We ran r2SCANh on TbMnO3 (Pnma) (remark: in its own antiferromagnetic order; 4f moments left out) and found that its net magnetic moment μ is 0.0 μB per atom. We ran BLYP on polydymite (trinickel tetrasulfide) and found that its net magnetic moment μ is 0.0 μB per atom. We ran rev-vdW-DF2 on IrNb3 (Pm-3n, no. 223) and found that its net magnetic moment μ is 0.0 μB per atom. When Cr5Si3 (I4/mcm) is calculated with r2SCAN+D4 (remark: in its own antiferromagnetic order), the net magnetic moment μ is 0.0 μB per atom. We ran BEEF-vdW on tetragonal triuranium silicide and found that its net magnetic moment μ is 0.0 μB per atom. When α-potassium ytterbium tungstate is calculated with vdW-DF-cx, the net magnetic moment μ is 0.1 μB per atom. When Ce3Ga3Ge2O10S3 (P-62c) is calculated with optB86b-vdW, the net magnetic moment μ is 0.1 μB per atom. We ran r2SCAN+U on columbite manganese niobate (remark: in its own antiferromagnetic order) and found that its net magnetic moment μ is 0.0 μB per atom. When Pd2HfGa (Fm-3m) is calculated with PBE0, the net magnetic moment μ is 0.0 μB per atom. When spinel V2FeO4 is calculated with B3LYP, the net magnetic moment μ is 1.1 μB per atom. When V2FeO4 (Fd-3m) is measured, the saturation moment per atom is 0.151 μB (spinel, 4 K). We ran r2SCAN+rVV10 on Eu (europium) (Im-3m, no. 229) (remark: in its own antiferromagnetic order) and found that its net magnetic moment μ is 0.0 μB per atom. When FeSiO3 (ferrous metasilicate) (Pbca, no. 61) is calculated with r2SCANh (remark: in its own antiferromagnetic order), the net magnetic moment μ is 0.0 μB per atom.